Calculated properties

| Crystal | Symmetry | Functional | Remark | Energy of mixing from Sc4CS3 and Sc4CSe3 in the I4/mmm structure [meV/atom] |
|---|---|---|---|---|
| Sc$_{4}$CSeS$_{2}$ | I4/mmm | r2SCAN | doubtful: the cell and its end members may not have kept one structure | 3.471 |